HoPtSn (P-62m) | r2SCAN | mean interband ε2 from 800 to 2500 nm 16
orthorhombic Mg1 Rh1 Sb1 (Pnma) | r2SCAN | mean interband ε2 from 800 to 2500 nm 27
tetragonal Cu1 Ru2 Zn1 (P4mm) | r2SCAN | mean interband ε2 from 800 to 2500 nm 37
monoclinic Hf1 P3 Sc2 (C2/m) | r2SCAN | mean interband ε2 from 800 to 2500 nm 6.1